DFT results

## a-InGaZnO (In:Ga:Zn = 2:1:2), In atom (neighbours O at 2.10, 2.10, 2.19, 2.20, 2.23 and 2.31 Å; nearest metal Ga at 3.04 Å; 4.02 Å from the defect) at an O vacancy (charge +1; the missing O was bonded to 2 Ga and 1 Zn; nearest metals Ga at 1.6 Å, Ga at 1.9 Å, Zn at 2.1 Å, Zn at 3.0 Å and In at 3.2 Å)
r²SCAN results
remark: not checked against measurements; a learned potential made the glass; this method's Ga and In couplings were 30 to 70% too small in two measured radicals; the isotropic part lacks core polarization; this form is never the stable one in HSE06
isotropic part of the ¹¹⁵In hyperfine tensor: 27.9 MHz
smallest-magnitude principal value of the ¹¹⁵In hyperfine tensor: 26.9 MHz
principal value of A(¹¹⁵In) with the second-largest magnitude: 27.7 MHz
¹¹⁵In hyperfine coupling tensor principal component (largest in magnitude): 29.2 MHz

## amorphous InGaZnO4 with a low mass density of 5.24 g cm⁻³, In atom (neighbours O at 2.03, 2.14 and 2.27 Å; H at 1.94 Å; nearest metal In at 2.99 Å; 1.79 Å from the defect) at an O vacancy holding one H (charge 0; as H on metal; the missing O was bonded to 2 In and 2 Zn; nearest metals In at 1.8 Å, In at 2.2 Å, Zn at 2.3 Å, Zn at 2.5 Å and Ga at 4.0 Å)
r²SCAN results
remark: not checked against measurements; a learned potential made the glass; this method's Ga and In couplings were 30 to 70% too small in two measured radicals; the isotropic part lacks core polarization; this form is never the stable one in HSE06
isotropic part of the ¹¹⁵In hyperfine tensor: 963 MHz
smallest-magnitude principal value of the ¹¹⁵In hyperfine tensor: 932 MHz
principal value of A(¹¹⁵In) with the second-largest magnitude: 943 MHz
¹¹⁵In hyperfine coupling tensor principal component (largest in magnitude): 1014 MHz

## a-InGaZnO (In:Ga:Zn = 5:1:3), In atom (neighbours O at 2.07, 2.09, 2.12, 2.17 and 2.35 Å; nearest metal Zn at 2.95 Å; 4.14 Å from the defect) at an O vacancy (charge +1; the missing O was bonded to 4 In; nearest metals In at 1.9 Å, In at 2.1 Å, In at 2.1 Å, In at 2.5 Å and Zn at 3.2 Å)
HSE06 on r2SCAN geometries results
remark: not checked against measurements; a learned potential made the glass; the structure isn't a minimum in HSE06; it may ionize in a larger cell; this method's Ga and In couplings were 30 to 70% too small in two measured radicals; the isotropic part lacks core polarization; this form is never the stable one in HSE06
isotropic part of the ¹¹⁵In hyperfine tensor: 92.0 MHz
smallest-magnitude principal value of the ¹¹⁵In hyperfine tensor: 89.0 MHz
principal value of A(¹¹⁵In) with the second-largest magnitude: 89.0 MHz
¹¹⁵In hyperfine coupling tensor principal component (largest in magnitude): 98.0 MHz

## a-InGaZnO (In:Ga:Zn = 1:1:2), In atom (neighbours O at 2.12, 2.13, 2.15 and 2.28 Å; nearest metal Zn at 3.02 Å; 3.48 Å from the defect) with the most spin in its sphere at an O vacancy holding one H (charge 0; as H on metal; the missing O was bonded to 1 In, 1 Ga and 2 Zn; nearest metals Zn at 1.9 Å, Ga at 2.0 Å, In at 2.1 Å, Zn at 2.3 Å and Zn at 3.4 Å)
r²SCAN results
remark: not checked against measurements; a learned potential made the glass; it may ionize in a larger cell; this method's Ga and In couplings were 30 to 70% too small in two measured radicals; the isotropic part lacks core polarization; this form is never the stable one in HSE06
isotropic part of the ¹¹⁵In hyperfine tensor: 2321 MHz
smallest-magnitude principal value of the ¹¹⁵In hyperfine tensor: 2265 MHz
principal value of A(¹¹⁵In) with the second-largest magnitude: 2271 MHz
¹¹⁵In hyperfine coupling tensor principal component (largest in magnitude): 2427 MHz

## amorphous In-Ga-Zn oxide (In:Ga:Zn = 2:3:1), In atom (neighbours O at 2.07, 2.10, 2.11, 2.12 and 2.20 Å; nearest metal Ga at 3.11 Å; 5.01 Å from the defect) at an O vacancy (charge +1; the missing O was bonded to 3 In; nearest metals In at 1.7 Å, In at 2.2 Å, In at 2.3 Å, Ga at 3.1 Å and Zn at 3.4 Å)
r²SCAN results
remark: not checked against measurements; a learned potential made the glass; this method's Ga and In couplings were 30 to 70% too small in two measured radicals; the isotropic part lacks core polarization; this form is never the stable one in HSE06
isotropic part of the ¹¹⁵In hyperfine tensor: 136 MHz
smallest-magnitude principal value of the ¹¹⁵In hyperfine tensor: 132 MHz
principal value of A(¹¹⁵In) with the second-largest magnitude: 132 MHz
¹¹⁵In hyperfine coupling tensor principal component (largest in magnitude): 144 MHz

## amorphous In-Ga-Zn oxide (In:Ga:Zn = 1:1:4), In atom (neighbours O at 2.05, 2.06, 2.19, 2.24 and 2.30 Å; nearest metal Zn at 3.06 Å; 4.37 Å from the defect) at an O vacancy (charge +1; the missing O was bonded to 1 Ga and 2 Zn; nearest metals Ga at 1.8 Å, Zn at 2.0 Å, Zn at 2.3 Å, Zn at 3.1 Å and Zn at 3.1 Å)
r²SCAN results
remark: not checked against measurements; a learned potential made the glass; this method's Ga and In couplings were 30 to 70% too small in two measured radicals; the isotropic part lacks core polarization; this form is never the stable one in HSE06
isotropic part of the ¹¹⁵In hyperfine tensor: 55.5 MHz
smallest-magnitude principal value of the ¹¹⁵In hyperfine tensor: 53.4 MHz
principal value of A(¹¹⁵In) with the second-largest magnitude: 53.6 MHz
¹¹⁵In hyperfine coupling tensor principal component (largest in magnitude): 59.4 MHz

## a-InGaZnO (In:Ga:Zn = 1:2:1), In atom (neighbours O at 2.18, 2.19, 2.19, 2.22, 2.23 and 2.23 Å; nearest metal Ga at 3.12 Å; 3.92 Å from the defect) at an O vacancy holding one H (charge 0; as H on metal; the missing O was bonded to 1 In and 2 Ga; nearest metals In at 1.5 Å, Ga at 1.8 Å, Zn at 2.3 Å, Ga at 2.8 Å and Zn at 3.7 Å)
LAK on r2SCAN geometries results
remark: not checked against measurements; a learned potential made the glass; the isotropic part lacks core polarization; this form is never the stable one in HSE06
isotropic part of the ¹¹⁵In hyperfine tensor: -30.1 MHz
smallest-magnitude principal value of the ¹¹⁵In hyperfine tensor: -29.6 MHz
principal value of A(¹¹⁵In) with the second-largest magnitude: -29.9 MHz
¹¹⁵In hyperfine coupling tensor principal component (largest in magnitude): -30.6 MHz

## a-InGaZnO (In:Ga:Zn = 4:1:1), In atom (neighbours O at 2.01, 2.04, 2.12 and 2.14 Å; nearest metal Zn at 2.90 Å; 4.53 Å from the defect) at an O vacancy (charge +1; the missing O was bonded to 1 In, 1 Ga and 2 Zn; nearest metals Ga at 1.8 Å, In at 2.3 Å, Zn at 2.3 Å, Zn at 2.5 Å and Zn at 3.4 Å)
r²SCAN results
remark: not checked against measurements; a learned potential made the glass; it may ionize in a larger cell; this method's Ga and In couplings were 30 to 70% too small in two measured radicals; the isotropic part lacks core polarization; this form is never the stable one in HSE06
isotropic part of the ¹¹⁵In hyperfine tensor: 113 MHz
smallest-magnitude principal value of the ¹¹⁵In hyperfine tensor: 110 MHz
principal value of A(¹¹⁵In) with the second-largest magnitude: 110 MHz
¹¹⁵In hyperfine coupling tensor principal component (largest in magnitude): 119 MHz

## amorphous indium gallium oxide with an atomic In:Ga ratio of 1:5, metal with the most spin at an O vacancy (charge +1)
LAK on r2SCAN geometries results
remark: not checked against measurements; a learned potential made the glass; the isotropic part lacks core polarization; such forms are almost never the stable ones; some sites may ionize in a larger cell
isotropic ¹¹⁵In hyperfine coupling (mean over 4 sites where that is In): 2804 MHz
A_iso(¹¹⁵In) (min. of 4 sites where that metal is In): 1850 MHz
A_iso(¹¹⁵In) (max. of 4 sites where that metal is In): 3768 MHz
scatter (1σ) of the isotropic ¹¹⁵In hyperfine coupling (over 4 sites where that is In): 786 MHz

## amorphous indium gallium oxide with an atomic In:Ga ratio of 3:1, In atom (neighbours O at 2.10, 2.13, 2.16, 2.26, 2.27 and 2.29 Å; nearest metal In at 3.13 Å; 4.31 Å from the defect) at an O vacancy (charge +1; the missing O was bonded to 1 In and 2 Ga; nearest metals Ga at 1.7 Å, In at 2.1 Å, Ga at 2.1 Å, Ga at 3.2 Å and In at 3.2 Å)
r²SCAN results
remark: not checked against measurements; a learned potential made the glass; this method's Ga and In couplings were 30 to 70% too small in two measured radicals; the isotropic part lacks core polarization; this form is never the stable one in HSE06
isotropic part of the ¹¹⁵In hyperfine tensor: 103 MHz
smallest-magnitude principal value of the ¹¹⁵In hyperfine tensor: 99.0 MHz
principal value of A(¹¹⁵In) with the second-largest magnitude: 100 MHz
¹¹⁵In hyperfine coupling tensor principal component (largest in magnitude): 111 MHz

## glassy In2O3, In atom (neighbours O at 2.04, 2.10, 2.10 and 2.32 Å; nearest metal In at 3.16 Å; 1.62 Å from the defect) at an O vacancy holding one H (charge 0; as H on metal; the missing O was bonded to 3 In; nearest metals In at 1.6 Å, In at 2.1 Å, In at 2.4 Å, In at 3.1 Å and In at 3.8 Å)
LAK on r2SCAN geometries results
remark: not checked against measurements; a learned potential made the glass; the isotropic part lacks core polarization; this form is never the stable one in HSE06
isotropic part of the ¹¹⁵In hyperfine tensor: 1239 MHz
smallest-magnitude principal value of the ¹¹⁵In hyperfine tensor: 1183 MHz
principal value of A(¹¹⁵In) with the second-largest magnitude: 1187 MHz
¹¹⁵In hyperfine coupling tensor principal component (largest in magnitude): 1345 MHz

## a-InGaZnO (In:Ga:Zn = 1:4:1), In atom (neighbours O at 2.00, 2.06, 2.07, 2.19 and 2.64 Å; nearest metal Ga at 3.27 Å; 4.62 Å from the defect) at an O vacancy holding two H (charge +1; as H2; the missing O was bonded to 1 In and 2 Ga; nearest metals Ga at 2.1 Å, In at 2.5 Å, Ga at 2.6 Å, Ga at 2.9 Å and Ga at 3.4 Å)
LAK on r2SCAN geometries results
remark: not checked against measurements; a learned potential made the glass; the isotropic part lacks core polarization; this form is never the stable one in HSE06
isotropic part of the ¹¹⁵In hyperfine tensor: 76.0 MHz
smallest-magnitude principal value of the ¹¹⁵In hyperfine tensor: 74.0 MHz
principal value of A(¹¹⁵In) with the second-largest magnitude: 75.0 MHz
¹¹⁵In hyperfine coupling tensor principal component (largest in magnitude): 79.0 MHz